EtSH adsorbed on diamond(100)-(2×1), with one H on each dimer atom, coverage 0.99 per nm², intact by r²SCAN+rVV10 (remark: not checked against measurements) → adsorbate binding energy E_b (more negative = stronger binding) -0.33 eV